Simulation summary

ScWN$_{3}$ in Ama2; PBEsol; static dielectric constant κ 29
ordered CdBr$_{1.5}$Cl$_{1.5}$ in C2, external pressure of 0.5 GPa; r2SCAN; static dielectric constant κ 7
CsNO$_{3}$ in Pmmn, (100) in-plane biaxial strain of +1%; PBEsol; static dielectric constant κ 7 [experimental value: unstrained CsNO3 (phase not stated): static permittivity 8.3 (single crystal, along c, 298 K, at 500 kHz)]
Ba$_{3}$Ca$_{2}$SnS$_{6}$ in C2; PBEsol; static dielectric constant κ 21
Ca$_{2}$AsF in Pmmn; r2SCAN; static dielectric constant κ 13
Ba$_{2}$AlNbO$_{6}$ in Fm$\bar{3}$m; SOGGA; static dielectric constant κ 25
Ruddlesden-Popper Ba$_{2}$ZrO$_{4}$, external pressure of 12 GPa; PBEsol; static dielectric constant κ 30
Bi2TlO4F in C2/m, on the lattice of Bi2InO4F; r2SCAN; static dielectric constant κ 34